Relaxed structures from a DFT study of SiBr2CH3 adsorbed on Si-terminated ZrSi2(021) (axes c < a < b)

They can include metastable forms and reference structures, such as a clean host or a free molecule. Learned potentials proposed many of the starting structures, and made any amorphous part.

A slab (Br2CH3Si37Zr18), relaxed in rev-vdW-DF2 with the first 30 atoms held:
61
Lattice="9.9472 0 0 -3.7619 9.2084 0 0 0 25" pbc="T T F"
Si 2.498 0.55 6
Si 4.559 3.619 6
Si 6.621 6.689 6
Si 7.399 1.712 6.352
Si -0.487 4.781 6.352
Si 1.575 7.851 6.352
Zr 9.669 0.187 7.045
Zr 1.783 3.256 7.045
Zr 3.845 6.326 7.045
Zr 4.782 1.242 7.301
Zr 6.844 4.311 7.301
Zr -1.041 7.381 7.301
Si -0.833 2.787 7.994
Si 1.229 5.856 7.994
Si 3.291 8.926 7.994
Si 2.007 0.879 8.345
Si 4.068 3.949 8.345
Si 6.13 7.018 8.345
Si 5.917 2.707 9.291
Si -1.969 5.777 9.291
Si 0.093 8.846 9.291
Si 8.756 0.8 9.642
Si 0.871 3.869 9.642
Si 2.932 6.939 9.642
Zr 3.141 2.345 10.335
Zr 5.202 5.414 10.335
Zr -2.683 8.484 10.335
Zr 6.14 0.33 10.591
Zr 8.202 3.4 10.591
Zr 0.316 6.469 10.591
Si 0.505 1.888 11.312
Si 2.575 4.964 11.268
Si 4.63 8.02 11.272
Si -0.403 9.173 11.636
Si 5.419 3.059 11.65
Si -2.481 6.112 11.658
Si 7.254 1.825 12.582
Si -0.648 4.873 12.584
Si 1.412 7.958 12.589
Si 2.278 2.975 13.014
Si 4.322 5.999 12.983
Si -3.586 9.042 13.043
Zr 4.595 1.386 13.586
Zr 6.629 4.458 13.65
Zr -1.246 7.499 13.616
Zr -0.403 2.492 13.93
Zr 1.674 5.563 13.864
Zr 3.729 8.621 13.861
Si 1.951 0.951 14.337
Si 3.908 4.098 14.531
Si 5.907 7.091 14.545
Si 6.986 1.946 14.907
Si -0.853 5.056 14.914
Si 1.192 8.113 14.925
Si 1.841 1.108 16.647
Br -0.158 2.188 17.03
H 3.183 3.065 17.338
H 4.112 1.543 17.507
Br -2.09 8.239 17.527
C 3.127 2.013 17.654
H 2.862 1.962 18.721

A slab (Br2CH3Si37Zr18), relaxed in rev-vdW-DF2 with the first 30 atoms held:
61
Lattice="9.9472 0 0 -3.7619 9.2084 0 0 0 25" pbc="T T F"
Si 2.498 0.55 6
Si 4.559 3.619 6
Si 6.621 6.689 6
Si 7.399 1.712 6.352
Si -0.487 4.781 6.352
Si 1.575 7.851 6.352
Zr 9.669 0.187 7.045
Zr 1.783 3.256 7.045
Zr 3.845 6.326 7.045
Zr 4.782 1.242 7.301
Zr 6.844 4.311 7.301
Zr -1.041 7.381 7.301
Si -0.833 2.787 7.994
Si 1.229 5.856 7.994
Si 3.291 8.926 7.994
Si 2.007 0.879 8.345
Si 4.068 3.949 8.345
Si 6.13 7.018 8.345
Si 5.917 2.707 9.291
Si -1.969 5.777 9.291
Si 0.093 8.846 9.291
Si 8.756 0.8 9.642
Si 0.871 3.869 9.642
Si 2.932 6.939 9.642
Zr 3.141 2.345 10.335
Zr 5.202 5.414 10.335
Zr -2.683 8.484 10.335
Zr 6.14 0.33 10.591
Zr 8.202 3.4 10.591
Zr 0.316 6.469 10.591
Si 0.512 1.884 11.27
Si 2.575 4.959 11.26
Si 4.623 8.019 11.259
Si 5.386 3.051 11.678
Si -2.49 6.122 11.66
Si -0.403 9.196 11.664
Si 7.216 1.833 12.586
Si -0.662 4.897 12.577
Si 1.404 7.97 12.591
Si 4.308 6.032 12.945
Si 2.293 2.977 13.027
Si -3.61 9.029 12.996
Zr 6.61 4.475 13.648
Zr -1.252 7.504 13.64
Zr 4.587 1.39 13.729
Zr -0.403 2.501 13.781
Zr 1.667 5.557 13.852
Zr 3.727 8.635 13.867
Si 1.839 0.948 14.319
Si 3.928 4.18 14.52
Si 5.901 7.093 14.524
Si 7.081 1.981 14.927
Si -0.858 5.008 14.915
Si 1.204 8.069 14.93
Si 1.878 1.083 16.637
Br 4.096 1.719 16.888
H 0.998 3.271 17.358
Br -2.03 8.214 17.513
H -0.193 1.963 17.636
C 0.872 2.235 17.707
H 1.19 2.162 18.758

A slab (Br2CH3Si37Zr18), relaxed in rev-vdW-DF2 with the first 30 atoms held:
61
Lattice="9.9472 0 0 -3.7619 9.2084 0 0 0 25" pbc="T T F"
Si 2.498 0.55 6
Si 4.559 3.619 6
Si 6.621 6.689 6
Si 7.399 1.712 6.352
Si -0.487 4.781 6.352
Si 1.575 7.851 6.352
Zr 9.669 0.187 7.045
Zr 1.783 3.256 7.045
Zr 3.845 6.326 7.045
Zr 4.782 1.242 7.301
Zr 6.844 4.311 7.301
Zr -1.041 7.381 7.301
Si -0.833 2.787 7.994
Si 1.229 5.856 7.994
Si 3.291 8.926 7.994
Si 2.007 0.879 8.345
Si 4.068 3.949 8.345
Si 6.13 7.018 8.345
Si 5.917 2.707 9.291
Si -1.969 5.777 9.291
Si 0.093 8.846 9.291
Si 8.756 0.8 9.642
Si 0.871 3.869 9.642
Si 2.932 6.939 9.642
Zr 3.141 2.345 10.335
Zr 5.202 5.414 10.335
Zr -2.683 8.484 10.335
Zr 6.14 0.33 10.591
Zr 8.202 3.4 10.591
Zr 0.316 6.469 10.591
Si 0.511 1.883 11.27
Si 2.572 4.965 11.259
Si 4.631 8.019 11.26
Si 5.399 3.059 11.66
Si -2.487 6.139 11.679
Si -0.419 9.173 11.664
Si 7.225 1.83 12.576
Si -0.667 4.905 12.586
Si 1.4 7.964 12.592
Si 4.292 6.008 12.946
Si 2.285 2.997 12.996
Si -3.589 9.029 13.027
Zr 4.588 1.391 13.639
Zr 6.604 4.466 13.648
Zr -1.252 7.506 13.73
Zr -0.407 2.497 13.78
Zr 1.663 5.562 13.867
Zr 3.734 8.633 13.851
Si 1.879 1.008 14.321
Si 3.912 4.131 14.524
Si 5.863 7.061 14.52
Si 7.047 1.969 14.914
Si -0.856 4.973 14.927
Si 1.233 8.112 14.93
Si 1.754 0.917 16.639
Br -1.737 7.833 16.886
H 9.339 0.868 17.343
Br 3.604 1.853 17.532
H 0.125 2.477 17.629
C 0.293 1.39 17.7
H 0.478 1.125 18.751

A slab (Br2CH3Si37Zr18), relaxed in rev-vdW-DF2 with the first 30 atoms held:
61
Lattice="9.9472 0 0 -3.7619 9.2084 0 0 0 25" pbc="T T F"
Si 2.498 0.55 6
Si 4.559 3.619 6
Si 6.621 6.689 6
Si 7.399 1.712 6.352
Si -0.487 4.781 6.352
Si 1.575 7.851 6.352
Zr 9.669 0.187 7.045
Zr 1.783 3.256 7.045
Zr 3.845 6.326 7.045
Zr 4.782 1.242 7.301
Zr 6.844 4.311 7.301
Zr -1.041 7.381 7.301
Si -0.833 2.787 7.994
Si 1.229 5.856 7.994
Si 3.291 8.926 7.994
Si 2.007 0.879 8.345
Si 4.068 3.949 8.345
Si 6.13 7.018 8.345
Si 5.917 2.707 9.291
Si -1.969 5.777 9.291
Si 0.093 8.846 9.291
Si 8.756 0.8 9.642
Si 0.871 3.869 9.642
Si 2.932 6.939 9.642
Zr 3.141 2.345 10.335
Zr 5.202 5.414 10.335
Zr -2.683 8.484 10.335
Zr 6.14 0.33 10.591
Zr 8.202 3.4 10.591
Zr 0.316 6.469 10.591
Si 0.5 1.88 11.258
Si 2.573 4.954 11.27
Si 4.636 8.028 11.26
Si 5.42 3.056 11.665
Si -2.499 6.12 11.678
Si -0.428 9.192 11.66
Si 7.227 1.831 12.591
Si -0.669 4.902 12.586
Si 1.4 7.966 12.577
Si -3.578 9.101 12.944
Si 2.214 2.889 12.995
Si 4.355 6.048 13.026
Zr 4.572 1.365 13.642
Zr -1.275 7.544 13.648
Zr 6.648 4.459 13.729
Zr 1.658 5.57 13.781
Zr -0.396 2.496 13.866
Zr 3.729 8.627 13.852
Si 3.901 4.018 14.316
Si 1.776 0.952 14.523
Si 5.99 7.249 14.519
Si 7.029 1.931 14.93
Si -0.805 5.05 14.927
Si 1.204 8.076 14.916
Si 3.937 4.135 16.634
Br 6.147 4.793 16.894
H 3.017 6.3 17.375
Br 3.816 2.044 17.484
H 1.856 4.964 17.65
C 2.915 5.259 17.718
H 3.239 5.186 18.766

A slab (Br2CH3Si37Zr18), relaxed in rev-vdW-DF2 with the first 30 atoms held:
61
Lattice="9.9472 0 0 -3.7619 9.2084 0 0 0 25" pbc="T T F"
Si 2.498 0.55 6
Si 4.559 3.619 6
Si 6.621 6.689 6
Si 7.399 1.712 6.352
Si -0.487 4.781 6.352
Si 1.575 7.851 6.352
Zr 9.669 0.187 7.045
Zr 1.783 3.256 7.045
Zr 3.845 6.326 7.045
Zr 4.782 1.242 7.301
Zr 6.844 4.311 7.301
Zr -1.041 7.381 7.301
Si -0.833 2.787 7.994
Si 1.229 5.856 7.994
Si 3.291 8.926 7.994
Si 2.007 0.879 8.345
Si 4.068 3.949 8.345
Si 6.13 7.018 8.345
Si 5.917 2.707 9.291
Si -1.969 5.777 9.291
Si 0.093 8.846 9.291
Si 8.756 0.8 9.642
Si 0.871 3.869 9.642
Si 2.932 6.939 9.642
Zr 3.141 2.345 10.335
Zr 5.202 5.414 10.335
Zr -2.683 8.484 10.335
Zr 6.14 0.33 10.591
Zr 8.202 3.4 10.591
Zr 0.316 6.469 10.591
Si 0.51 1.885 11.29
Si 2.575 4.957 11.277
Si 4.632 8.02 11.277
Si -0.401 9.178 11.644
Si 5.402 3.058 11.657
Si -2.488 6.12 11.657
Si 7.233 1.826 12.577
Si -0.655 4.891 12.577
Si 1.418 7.957 12.595
Si 2.273 2.956 13.032
Si 4.32 6.006 12.976
Si -3.577 9.056 13.032
Zr 4.588 1.388 13.623
Zr 6.618 4.463 13.63
Zr -1.25 7.506 13.623
Zr -0.411 2.504 13.825
Zr 1.674 5.552 13.874
Zr 3.741 8.628 13.873
Si 1.896 0.954 14.438
Si 3.921 4.098 14.52
Si 5.937 7.098 14.52
Si 7.03 1.965 14.911
Si -0.861 5.027 14.911
Si 1.2 8.103 14.929
Si 1.625 1.137 16.78
Br 9.596 0.278 17.474
Br 1.646 3.292 17.471
H 3.933 0.682 17.55
H -0.818 8.398 17.554
C 2.941 0.266 17.783
H 2.733 0.407 18.854
